DFT results

- wattersite CrHg₅O₆, Al_Hg defect (site 1 of 3), site fraction 1/10: r2SCAN (remark: doubtful: two programs disagree under PBEsol) substitution energy E_sub -5.95 eV
- Ni₄Cu₃ (100) (space group I4/mmm), thickness t = 6.2 Å: HSE06 density of states N(E) averaged over approximately EF ± 0.2 eV 0.254 states/eV per atom, spin polarisation near the Fermi level -12.61 %, maximum atom-resolved spin moment 1.104 μB
- Co₂ZnSn₄ (101̄1) (space group R3̄m), thickness t = 3.6 Å: optPBE-vdW E_vac − EF 4.45 eV
- MoWGa4Sb2O16 (space group Immm): PBEsol formation energy referenced to the Cmmm phases of MoGa₂SbO₈ and WGa₂SbO₈ -1.471 meV/atom